Simulation summary

Q: What does vdW-DF2 give for WTaAs$_2$ in Pmn2$_1$ (remark: doubtful: it includes the strain energy of another functional's geometry)?
A: The enthalpy of mixing ΔH$_{mix}$ from the Pnma end members WAs and TaAs is -28.06 meV per atom.